rhombohedral LuYO2F2 [R3m], substitutional Cl impurity at the F site (ClF) (next to 3 F, 1 Lu, 3 O and 3 Y), 1 out of 8 by HSE06@PBE => calculated largest E_g near the Fermi energy 7.109 eV, calculated E_LUMO − E_HOMO 7.109 eV
triclinic ordered Sn0.25Ge0.25Si0.5O2 [P1] by MACE-MPA-0 (machine-learned potential) => bulk modulus B 37 GPa
C15 RbBi2, substitutional Cd impurity at the Bi site (CdBi), 25% Cd doping by GGA-PBE (remark: doubtful) => mean density of states in a window of roughly ±0.4 eV centred on E_F 0.514 states/eV per atom
(0 0 1)-oriented orthorhombic PdSn surface, d_slab = 9.4 Å by r2SCAN+SOC => vacuum work function 4.35 eV